clean (111) surface of copper, reaction 2 PC8H18O3* → PC8H18O2* + PC8H17O3* + HO* at a full inhibitor layer of octylphosphonic acid (bound by OctPO3H2 → PC8H18O3* + ½ H2; 5.4 per nm²), surface cell area 1.48 nm² by RPBE//r2SCAN+rVV10 (remark: r2SCAN+rVV10 missed its lab check on layers' densities and losses; other bonds change too; the products may lie far above their lowest places) -> reaction energy (to the adsorbed products) 2.89 eV
bare amorphous HfO2, HfCl4 adsorbed on a full inhibitor layer of aniline (bound by aniline → C6H6N* + H*; 1.7 per nm²), less one molecule per cell,, 1.19 nm² cell, gas at 10 Pa by transition-state theory on rev-vdW-DF2//r2SCAN+rVV10 (remark: not checked against measurements; one patch of a glass that a learned potential made; the reference layer relaxed to a lower form; with estimated vibrations) -> log10 of the equilibrium fractional coverage by the intact molecule, ignoring reactions (250 °C) 0.0
clean (110) surface of tungsten, reaction MoCl5 → MoCl4* + Cl* at a full inhibitor layer of 1,2-ethanedithiol (bound by ethanedithiol → C2H5S2* + ½ H2; 3.4 per nm²), less one molecule per cell,, surface cell area 1.48 nm² by r2SCAN+rVV10 (remark: not checked against measurements; an unconfirmed saddle; other bonds change too; the inhibitors move aside, over an unknown barrier) -> transition-state energy (relative to the separated reactants) -5.54 eV, activation barrier (from the adsorbed state) 0.17 eV, shift of the transition-state energy by the inhibitor (inhibited less uninhibited surface, each at its best site) 1.22 eV
clean (0001) surface of ruthenium, reaction Ru(EtCp)2 → C14H17Ru* + H* (by C-H scission; Ru(EtCp)2 = bis(ethylcyclopentadienyl)ruthenium) at a full inhibitor layer of butylsilane (bound by SiH3(nBu) → SiC4H10* + H2; 6.3 per nm²), less one molecule per cell,, surface cell area 1.57 nm² by optB88-vdW//r2SCAN+rVV10 (remark: not checked against measurements; from a constrained structure, not a true saddle; the reference layer relaxed to a lower form) -> transition-state energy (relative to the separated reactants) 4.10 eV, activation barrier (from the adsorbed state) 4.97 eV, shift of the transition-state energy by the inhibitor (inhibited less uninhibited surface, each at its best site) 5.78 eV
a-SiO2 slab with 4.1 surface OH per nm², Mo(CO)6 adsorbed on a full inhibitor layer of octylphosphonic acid (bound by OctPO3H2 + OH* → PC8H18O3* + H2O; 4.1 per nm²), surface cell area 1.45 nm² by HSE06-D3(BJ)//r2SCAN+rVV10 (remark: not checked against measurements; one patch of a glass that a learned potential made; the slab has a lower form) -> molecular adsorption energy (negative if bound) -0.52 eV
bare (100) face of TiN, reaction Ru(EtCp)(NC4H4) → C11H12NRu* + H* (by C-H scission, on the surface's metal atoms; Ru(EtCp)(NC4H4) = (ethylcyclopentadienyl)(pyrrolyl)ruthenium) at a full inhibitor layer of bis(dimethylamino)dimethylsilane (bound by SiMe2(NMe2)2 → SiC4H12N* + C2H6N*; 1.1 per nm²), surface cell area 1.78 nm² by rev-vdW-DF2//r2SCAN+rVV10 (remark: not checked against measurements; an unconfirmed saddle; its electronic state is in doubt) -> activation barrier (from the adsorbed state) 1.85 eV